DFT results

[r²SCAN on HSE06 geometries] wurtzite AlN, H(i)–Zn(Al) center, net charge -1, electron spin 1/2, roughly Cs local symmetry (remark: this charge is never the stable one): spin population summed over all Al atoms = 0.08 electrons, spin population summed over all H atoms = 0.52 electrons, spin population summed over all N atoms = 0.40 electrons, spin population summed over all Zn atoms = 0.00 electrons
[HSE06] alpha-Al2O3, Y(Al)–C(Al) center, +2 charge state, S = 1/2, symmetry close to C1: spin population summed over all Al atoms = -0.02 electrons, spin population summed over all C atoms = 0.00 electrons, spin population summed over all O atoms = 1.02 electrons, spin population summed over all Y atoms = 0.00 electrons